First-principles data

| formula | space group | system | method | remark | result |
|---|---|---|---|---|---|
| Ta₃WCu₄Al₄ | Cm | titanium replacing tantalum (TiTa) (next to 7 Al, 5 Cu, 1 Ta and 3 W), 1 out of 9 | HISS | - | average DOS within approximately ±0.4 eV of the Fermi level 0.286 states/eV per atom |
| Y₆AsBi₄Sb | C2 | - | r2SCAN | - | enthalpy of formation -1.29 eV/atom |
| FeBi₂SnO₆ | P2₁/c | (010) facet, 9.0 Å slab | HSE06 | - | valence band maximum below the vacuum level 5.76 eV |
| TiCoNiZn | F-43m | neutral Zn vacancy, 32-atom cell | r2SCAN | - | average DOS within approximately ±0.4 eV of the Fermi level 0.701 states/eV per atom |
| Ti5In | P-62m | - | PBEsol | without LO-TO splitting | top zone-centre optical mode 253 cm^-1 |
| CoAl₃ | P4₂/mnm | (100) facet, 15.5 Å slab | OFR2 | doubtful: it includes the strain energy of another functional's geometry | E_surf 2.02 J/m^2 |
| Rb₃MnH₅ | I4/mcm | neutral manganese vacancy (VMn), simulation box of 36 atoms | HSE06 | not the ground state; doubtful: the cell, or its vacuum, may be too small for this result | mean outward relaxation of the nearest neighbours around the defect 0.798 Å; maximum host-atom displacement 2.421 Å |
| L12 UTl₃ | - | hafnium replacing uranium (HfU), 1 out of 8 | LDA | - | average DOS within approximately ±0.4 eV of the Fermi level 1.625 states/eV per atom; spin polarization near the Fermi level 8.11 %; net spin magnetic moment per cell 3.494 μB; highest spin moment of any atom 2.479 μB |